Compound, Symmetry, Case, Method, Remark, Result
hafnium zirconate (HfZrO₄), Pc, "C_O–Ga_Hf complex, polar orthorhombic phase, Hf and Zr in alternate (001) planes, charge +3, on the O site with 2 Zr at 2.04 to 2.16 Å and 1 Hf at 2.13 Å", r²SCAN, such values missed their lab check, "O 1s initial-state CLS (binding-energy scale, perfect-crystal reference) of one atom at a distance of 3.0 Å from the defect centre 0.50 eV; mean initial-state O 1s binding energy shift of 2 atoms at 3.4 Å from the defect centre, relative to the pristine crystal 0.53 eV; O 1s initial-state CLS (binding-energy scale, perfect-crystal reference) of one atom at a distance of 3.9 Å from the defect centre 0.76 eV; O 1s initial-state CLS (binding-energy scale, perfect-crystal reference) of one atom at a distance of 5.0 Å from the defect centre 0.65 eV; O 1s initial-state CLS (binding-energy scale, perfect-crystal reference) of one atom at a distance of 5.3 Å from the defect centre 0.77 eV"
monoclinic hafnium dioxide, P2₁/c, "Ca_Hf–Fᵢ complex, charge -3", r²SCAN, such values missed their lab check, "O 1s initial-state CLS (binding-energy scale, perfect-crystal reference) of one atom at a distance of 2.0 Å from the defect centre -1.46 eV; O 1s initial-state CLS (binding-energy scale, perfect-crystal reference) of one atom at a distance of 2.1 Å from the defect centre -1.31 eV; O 1s initial-state CLS (binding-energy scale, perfect-crystal reference) of one atom at a distance of 2.6 Å from the defect centre -0.95 eV; O 1s initial-state CLS (binding-energy scale, perfect-crystal reference) of one atom at a distance of 2.7 Å from the defect centre -1.05 eV; initial-state ΔEB(O 1s), defective minus perfect crystal, for a single atom 3.0 Å from the defect centre (lower signed value of 2 site types there) -0.73 eV; O 1s BE shift vs. defect-free bulk in the initial-state approximation (single atom 3.0 Å from the defect centre, higher-valued of 2 environments at this distance) -0.46 eV"